Li2ZrO3 (Cmmm), (010) surface, 19.0 Å film by PBEsol => ionization energy 5.95 eV
CsGeSbBr6 (11-20) (P312), 7.2 Å thin film by HSE06 => ionization energy 6.73 eV
rocksalt gallium mononitride (110), 10.5 Å thin film by HSE06 => ionization energy 5.23 eV; vs experimental value: GaN (P63mc): ionisation energy = 7.5 eV (p-type; sum of electron affinity and band gap)
wolframite-type magnesium molybdate (010), 11.4 Å thin film by r2SCAN+D3(BJ)-ATM => ionization energy 7.16 eV
PdRb2H4 (100) (P42/mnm), 8.7 Å thin film by HISS => ionization energy 5.61 eV
MgPbS2 (R-3m), (11-20) surface, 9.7 Å film by N12 => ionization energy 4.11 eV
Hf2SnS6 (P-31m), sheet, 2 layers by r2SCAN+D3(BJ) => ionization energy 6.92 eV
Lu2Ge2O7 (C2/m), (110) surface, 5.4 Å film by HSE06 => ionization energy 7.85 eV